DFT results

Ge$_3$Si(11$\bar{2}$0) (P3m1, trigonal), H-passivated thin film, t = 12.0 Å
functional: optB86b-vdW
ionization energy: 4.56 eV

Bi2Br3I3 (Cm), sheet, 2 layers
functional: GGA-PBE
remark: doubtful
ionization energy: 6.39 eV